Simulation summary

HSE06 on r²SCAN geometries run on indium gallium oxide (amorphous, 1 In per 2 Ga), In atom (bonded to 6 O; to 5 O without the defect; 3.51 Å from the defect) at an O vacancy (charge +2; the missing O was bonded to 1 In and 3 Ga; nearest metals Ga at 1.8 Å, Ga at 2.3 Å, In at 2.8 Å, Ga at 3.2 Å and Ga at 3.5 Å) (remark: such values missed their lab check, which had only other elements; a learned potential made the glass) finished: nuclear quadrupole interaction constant C_Q(¹¹⁵In) = -374 MHz
HSE06 on r²SCAN geometries run on amorphous In-Ga oxide (In:Ga = 3:1), In atom (with a share of the trapped electrons; neighbours O at 2.09, 2.15, 2.16 and 2.27 Å; nearest metal In at 2.87 Å; 1.8 Å from the defect) at an O vacancy (charge 0; the missing O was bonded to 3 In and 1 Ga; nearest metals In at 1.8 Å, In at 2.0 Å, Ga at 2.1 Å, In at 2.7 Å and Ga at 3.7 Å) (remark: such values missed their lab check, which had only other elements; a learned potential made the glass; it may ionize in a larger cell) finished: nuclear quadrupole interaction constant C_Q(¹¹⁵In) = 169 MHz, electric-field-gradient (EFG) asymmetry η = 0.78
HSE06 on r²SCAN geometries run on amorphous In-Ga-Zn oxide (In:Ga:Zn = 3:1:1), In atom (bonded to 5 O; 3.57 Å from the defect) at an O vacancy (charge 0; the missing O was bonded to 3 In; nearest metals In at 1.7 Å, In at 1.9 Å, In at 2.0 Å, In at 3.6 Å and Zn at 3.7 Å) (remark: such values missed their lab check, which had only other elements; a learned potential made the glass) finished: nuclear quadrupole interaction constant C_Q(¹¹⁵In) = -214 MHz
LAK on r²SCAN geometries run on indium gallium oxide (amorphous, 2 In per 1 Ga), In atom (bonded to 5 O; to 6 O without the defect; 2.17 Å from the defect) at an O vacancy (charge +2; the missing O was bonded to 3 In; nearest metals In at 2.2 Å, In at 2.3 Å, In at 2.5 Å, In at 3.4 Å and In at 3.4 Å) (remark: such values missed their lab check, which had only other elements; a learned potential made the glass) finished: nuclear quadrupole interaction constant C_Q(¹¹⁵In) = -215 MHz
r2SCAN run on amorphous In-Ga-Zn-O (In:Ga:Zn = 5:1:6), In atom (bonded to 5 O; 3.73 Å from the defect) at an O vacancy holding two H (charge +2; as one H on metal and a hydroxyl; the missing O was bonded to 4 Zn; nearest metals Zn at 1.9 Å, Zn at 1.9 Å, Zn at 2.0 Å, Zn at 2.0 Å and Ga at 3.6 Å) (remark: such values missed their lab check, which had only other elements; a learned potential made the glass) finished: nuclear quadrupole interaction constant C_Q(¹¹⁵In) = -255 MHz, electric-field-gradient (EFG) asymmetry η = 0.67
r2SCAN run on indium zinc oxide (amorphous, 2 In per 1 Zn), In atom (bonded to 6 O at 2.07 to 2.33 Å), quenched structure 6, no defects (remark: such values missed their lab check, which had only other elements; a learned potential made the glass) finished: nuclear quadrupole interaction constant C_Q(¹¹⁵In) = 172 MHz, electric-field-gradient (EFG) asymmetry η = 0.69
HSE06 on r²SCAN geometries run on amorphous In-Ga-Zn-O (In:Ga:Zn = 2:3:1), In atom (bonded to 5 O at 2.07 to 2.33 Å), quenched structure 7, no defects (remark: such values missed their lab check, which had only other elements; a learned potential made the glass; the sign means little, as η is near 1) finished: nuclear quadrupole interaction constant C_Q(¹¹⁵In) = 214 MHz
HSE06 on r²SCAN geometries run on indium zinc oxide (amorphous, 5 In per 1 Zn), In atom (bonded to 5 O at 2.06 to 2.21 Å) (the lower in coupling of 2 such), quenched structure 5, no defects (remark: such values missed their lab check, which had only other elements; a learned potential made the glass) finished: nuclear quadrupole interaction constant C_Q(¹¹⁵In) = 221 MHz
HSE06 on r²SCAN geometries run on amorphous In2O3, In atom (with a share of the trapped electrons; neighbours O at 2.11, 2.12, 2.15 and 2.35 Å; nearest metal In at 3.05 Å; 4.42 Å from the defect) at interstitial H (charge -1; as a hydroxyl; nearest metals In at 2.6 Å, In at 2.7 Å, In at 2.8 Å, In at 2.8 Å and In at 2.9 Å) (remark: such values missed their lab check, which had only other elements; a learned potential made the glass; metals trap two of the electrons, and in HSE06 such forms are almost never as stable as charge +1; includes a lasting rearrangement of the glass) finished: nuclear quadrupole interaction constant C_Q(¹¹⁵In) = -243 MHz, electric-field-gradient (EFG) asymmetry η = 0.51
r2SCAN run on amorphous In-Ga-Zn-O (In:Ga:Zn = 2:1:1), In atom (bonded to 5 O; to 6 O without the defect; 3.80 Å from the defect) at interstitial H (charge -1; as a hydroxyl; nearest metals In at 2.4 Å, Ga at 2.5 Å, In at 2.8 Å, In at 2.8 Å and In at 3.2 Å) (remark: such values missed their lab check, which had only other elements; a learned potential made the glass; it may ionize in a larger cell; metals trap two of the electrons, and in HSE06 such forms are almost never as stable as charge +1; includes a lasting rearrangement of the glass) finished: nuclear quadrupole interaction constant C_Q(¹¹⁵In) = 236 MHz, electric-field-gradient (EFG) asymmetry η = 0.46
LAK on r²SCAN geometries run on amorphous In-Ga-Zn-O (In:Ga:Zn = 4:1:1), In atom (bonded to 6 O; 3.99 Å from the defect) at interstitial H (charge -1; as a hydroxyl; nearest metals Ga at 2.4 Å, In at 2.7 Å, In at 2.7 Å, In at 2.9 Å and In at 3.1 Å) (remark: such values missed their lab check, which had only other elements; a learned potential made the glass; metals trap two of the electrons, and in HSE06 such forms are almost never as stable as charge +1; includes a lasting rearrangement of the glass) finished: nuclear quadrupole interaction constant C_Q(¹¹⁵In) = 177 MHz
HSE06 on r²SCAN geometries run on amorphous In-Ga-Zn-O (In:Ga:Zn = 10:1:1), In atom (bonded to 5 O; 3.35 Å from the defect) at interstitial H (charge -1; as a hydroxyl; nearest metals Zn at 2.5 Å, In at 2.6 Å, In at 2.8 Å, In at 2.9 Å and In at 3.3 Å) (remark: such values missed their lab check, which had only other elements; a learned potential made the glass; it may ionize in a larger cell; metals trap two of the electrons, and in HSE06 such forms are almost never as stable as charge +1) finished: nuclear quadrupole interaction constant C_Q(¹¹⁵In) = 286 MHz
r2SCAN run on indium zinc oxide (amorphous, 1 In per 2 Zn), In atom (bonded to 6 O; 3.99 Å from the defect) at an O vacancy holding one H (charge -1; as H on metal; the missing O was bonded to 3 In and 1 Zn; nearest metals In at 2.2 Å, In at 2.2 Å, Zn at 2.3 Å, In at 2.3 Å and In at 3.1 Å) (remark: such values missed their lab check, which had only other elements; a learned potential made the glass; it may ionize in a larger cell; metals trap two of the electrons, and in HSE06 such forms are almost never as stable as charge +1) finished: nuclear quadrupole interaction constant C_Q(¹¹⁵In) = -172 MHz, electric-field-gradient (EFG) asymmetry η = 0.74
r2SCAN run on indium gallium oxide (amorphous, 1 In per 5 Ga), In atom (bonded to 5 O; 3.49 Å from the defect) at interstitial H (charge -1; as H on metal; nearest metals Ga at 1.5 Å, Ga at 3.0 Å, Ga at 3.0 Å, Ga at 3.2 Å and Ga at 3.3 Å) (remark: such values missed their lab check, which had only other elements; a learned potential made the glass; usually not the lowest form at this charge; the sign means little, as η is near 1) finished: nuclear quadrupole interaction constant C_Q(¹¹⁵In) = 216 MHz, electric-field-gradient (EFG) asymmetry η = 0.94
HSE06 on r²SCAN geometries run on indium gallium oxide (amorphous, 1 In per 1 Ga), In atom (bonded to 5 O; 2.80 Å from the defect) at interstitial H (charge +1; as a hydroxyl; nearest metals Ga at 2.4 Å, Ga at 2.7 Å, In at 2.8 Å, In at 2.8 Å and In at 2.8 Å) (remark: such values missed their lab check, which had only other elements; a learned potential made the glass; the sign means little, as η is near 1) finished: nuclear quadrupole interaction constant C_Q(¹¹⁵In) = -244 MHz
HSE06 on r²SCAN geometries run on amorphous In-Zn oxide (In:Zn = 1:1), In atom (bonded to 5 O; 3.88 Å from the defect) at an O vacancy (charge +2; the missing O was bonded to 2 In and 2 Zn; nearest metals In at 2.4 Å, In at 2.7 Å, Zn at 2.7 Å, Zn at 2.7 Å and Zn at 2.7 Å) (remark: such values missed their lab check, which had only other elements; a learned potential made the glass) finished: nuclear quadrupole interaction constant C_Q(¹¹⁵In) = 309 MHz
LAK on r²SCAN geometries run on amorphous In-Ga-Zn oxide (In:Ga:Zn = 2:1:2), In atom (neighbours O at 2.08, 2.26, 2.27, 2.28 and 2.31 Å; H at 1.83 Å; nearest metal Ga at 3.22 Å; 1.83 Å from the defect) at interstitial H (charge -1; as H on metal; nearest metals In at 1.8 Å, In at 2.2 Å, Ga at 2.7 Å, Zn at 2.8 Å and Ga at 2.9 Å) (remark: such values missed their lab check, which had only other elements; a learned potential made the glass; usually not the lowest form at this charge) finished: nuclear quadrupole interaction constant C_Q(¹¹⁵In) = -204 MHz, electric-field-gradient (EFG) asymmetry η = 0.79
r2SCAN run on amorphous In-Ga-Zn oxide (In:Ga:Zn = 2:1:3), In atom (bonded to 5 O; 3.55 Å from the defect) at an O vacancy holding one H (charge -1; as H on metal; the missing O was bonded to 1 In and 3 Zn; nearest metals Zn at 2.0 Å, Zn at 2.2 Å, In at 2.2 Å, Zn at 2.4 Å and Zn at 3.2 Å) (remark: such values missed their lab check, which had only other elements; a learned potential made the glass; it may ionize in a larger cell; metals trap two of the electrons, and in HSE06 such forms are almost never as stable as charge +1) finished: nuclear quadrupole interaction constant C_Q(¹¹⁵In) = 141 MHz, electric-field-gradient (EFG) asymmetry η = 0.84